{"compound": "chlorine solute at the Σ5 (210)[001] coincidence-site-lattice symmetric tilt boundary in bcc molybdenum", "system": "one solute atom per 0.89 nm²", "method": "DFT-r2SCAN", "remark": "not checked against measurements", "ΔE_seg,FS from substitutional bulk Mo, minimum-energy site on either fracture surface, negative if bound [eV]": -6.83}